Calculated properties

RuNi4 (I4/m, #87)
functional: HSE06
density of states within about 0.2 eV of the Fermi level: 0.537 states/eV per atom